Computed values

FeV$_{2}$O$_{6}$ (iron vanadium oxide) (C2/c, No. 15) / r2SCAN+U / C44: 19.8 GPa / C55: 30.2 GPa / C66: 9.3 GPa / C15: -3.8 GPa / C25: -6.7 GPa / C35: -1.2 GPa
TiMn$_{6}$Ge$_{6}$ (titanium manganese germanide) (P6/mmm, No. 191) / DFT-r2SCAN / intensity reflection coefficient at 450 nm: 49 % / intensity reflection coefficient at 550 nm: 53 % / intensity reflection coefficient at 633 nm: 56 % / intensity reflection coefficient at 650 nm: 56 %
RbK₂Np₃S₈ (Cm, no. 8) / r2SCAN+rVV10 / N$_{v}$ at 300 K: 1.8e+20 cm^-3 / VB1–VB2 splitting in the spin channel of the VBM: 0.04 eV / absolute VBM↑–VBM↓ separation: 0.62 eV
ZrMnAl$_{2}$ intermetallic (Cmcm, No. 63) / r2SCAN + SOC / magnetocrystalline anisotropy energy per unit volume: 0.15 MJ/m³ / magnetocrystalline anisotropy energy: 0.063 meV per magnetic atom / μ₀H_a: 0.76 T / magnetic hardness parameter: 0.88 / upper bound on (BH)_max: 48 kJ/m³ / magnetization due to electron spin: 0.49 T
C$_{12}$H$_{16}$OSi (P2$_{1}$, No. 4) / r2SCAN+rVV10 / E$_{f}$: -0.1 eV/atom
C$_{6}$H$_{14}$CuO$_{8}$ (P2$_{1}$/c, No. 14) / r2SCAN+rVV10 / VB1–VB2 splitting in the spin channel of the VBM: 0.00 eV / absolute VBM↑–VBM↓ separation: 0.59 eV
C$_{16}$H$_{20}$O$_{2}$S (P-1, No. 2) / r2SCAN+rVV10 / cell volume per atom: 9 Å^3/atom
Ba$_{2}$(O$_{2}$)F$_{2}$ (P2$_{1}$/c, No. 14) / r2SCAN shifted to the HSE06 gap / lowest photon energy with direct absorption coefficient α$_{dir}$ ≥ 1 μm⁻¹: 5.42 eV / computed blueshift of the absorption onset from the bandgap: 0.37 eV / lowest photon energy with direct absorption coefficient α$_{dir}$ ≥ 10 μm⁻¹: 5.69 eV / α$_{dir}$(589 nm): 0.00 per μm / ideal solar cell efficiency η (thickness L = 0.5 μm, direct absorption): 0.0 %